First-principles data

adsorbed ethanol on the bare (0001) surface of rhenium, molecular adsorbate, areal density 0.95 nm⁻²
functional: vdW-DF2
shortest bond from adsorbate O to surface Re: 2.46 Å